1. trigonal CoInTeO6 (P312), p-type transport: r2SCAN+U + spin-orbit coupling Seebeck coefficient S at T = 300 K and doping concentration 1e+18 cm⁻³ 718 uV/K, Seebeck coefficient S at T = 300 K and doping concentration 1e+19 cm⁻³ 520 uV/K, Seebeck coefficient S at T = 300 K and doping concentration 1e+20 cm⁻³ 325 uV/K, Seebeck coefficient S at T = 300 K and doping concentration 1e+21 cm⁻³ 155 uV/K
2. orthorhombic Cs2PdSb2 (Cmcm), mobile electrons: HSE06 + spin-orbit coupling Seebeck coefficient S at T = 300 K and doping concentration 1e+18 cm⁻³ -574 uV/K, Seebeck coefficient S at T = 300 K and doping concentration 1e+19 cm⁻³ -377 uV/K, Seebeck coefficient S at T = 300 K and doping concentration 1e+20 cm⁻³ -193 uV/K, Seebeck coefficient S at T = 300 K and doping concentration 1e+21 cm⁻³ -62 uV/K
3. orthorhombic ZnSiN2, p-type transport: r2SCAN + spin-orbit coupling Seebeck coefficient S at T = 300 K and doping concentration 1e+18 cm⁻³ 690 uV/K, Seebeck coefficient S at T = 300 K and doping concentration 1e+19 cm⁻³ 492 uV/K, Seebeck coefficient S at T = 300 K and doping concentration 1e+20 cm⁻³ 298 uV/K, Seebeck coefficient S at T = 300 K and doping concentration 1e+21 cm⁻³ 131 uV/K
4. wurtzstannite Cu2CdGeS4, mobile electrons: r2SCAN + spin-orbit coupling (remark: The undoped crystal's own electrons and holes change the coefficient by 10 μV/K or more up to 10¹⁸ per cm³ at 900 K, and the second set's often at heavier doping and lower temperature too. Those values hang on the gap, and on giving electrons and holes the same relaxation time. r2SCAN usually makes a gap too narrow. HSE06 gives these bands a gap of 1.67 eV) Seebeck coefficient S at T = 300 K and doping concentration 1e+18 cm⁻³ -259 uV/K, Seebeck coefficient S at T = 300 K and doping concentration 1e+19 cm⁻³ -99 uV/K, Seebeck coefficient S at T = 300 K and doping concentration 1e+20 cm⁻³ -29 uV/K